First-principles data

Task: estimate the r2SCAN meta-GGA result for tetragonal Hf8 Si15 Ti25 (space group I422).
Answer: magnetic moment 0.0 Bohr magnetons per atom

Task: estimate the r2SCAN meta-GGA result for Tb6ThSe8 (space group Cmcm) (remark: 4f moments left out).
Answer: magnetic moment 0.0 Bohr magnetons per atom

Task: estimate the r2SCAN meta-GGA result for monoclinic Ni5 Pt1 Ta1 Te2 (space group C2/m).
Answer: magnetic moment 0.0 Bohr magnetons per atom

Task: estimate the r2SCAN meta-GGA result for MnAl12 (space group Im-3).
Answer: magnetic moment 0.0 Bohr magnetons per atom

Q: What does r2SCAN meta-GGA give for tetragonal Ni3 Rh1 Te2 (space group P4mm)?
A: The magnetic moment is 0.0 Bohr magnetons per atom.

Q: What does r2SCAN meta-GGA give for orthorhombic Li2 N1 O2 P1 (space group Cmc2$_1$)?
A: The magnetic moment is 0.0 Bohr magnetons per atom.

Q: What does HSE06 hybrid DFT give for orthorhombic Ge2 S1 Se1 (space group Pmc2$_1$)?
A: The magnetic moment is 0.0 Bohr magnetons per atom.

Q: What does rev-vdW-DF2 give for tetragonal Pd1 Sb1 Se1 Ta6 (space group P4mm)?
A: The magnetic moment is 0.0 Bohr magnetons per atom.

Q: What does HSE06 hybrid DFT give for cubic gadolinium digermanate (space group Fd$\bar{3}$m)?
A: The magnetic moment is 0.0 Bohr magnetons per atom.

Q: What does r2SCAN+U+rVV10 give for CuSi2O5 (space group P21/c)?
A: The magnetic moment is 0.0 Bohr magnetons per atom.

Task: estimate the r2SCAN meta-GGA result for Nd7Pt3 (space group P63mc) (remark: 4f moments left out).
Answer: magnetic moment 0.0 Bohr magnetons per atom

Task: estimate the HSE06 hybrid DFT result for orthorhombic potassium metasilicate (space group Cmcm).
Answer: magnetic moment 0.0 Bohr magnetons per atom

Task: estimate the r2SCANh result for triclinic Ga16 O40 Rh1 Sb1 Sn6 (space group P1).
Answer: magnetic moment 0.0 Bohr magnetons per atom

Task: estimate the r2SCAN meta-GGA result for hexagonal C1 Hf2 In2 (space group P6$_3$/mmc).
Answer: magnetic moment 0.0 Bohr magnetons per atom

Task: estimate the r2SCAN+rVV10 result for monoclinic C12 Ge1 Si11 (space group Pm).
Answer: magnetic moment 0.0 Bohr magnetons per atom

Task: estimate the r2SCAN+rVV10 result for trigonal Mo12 O48 Sb1 V1 Zr4 (space group P3).
Answer: magnetic moment 0.0 Bohr magnetons per atom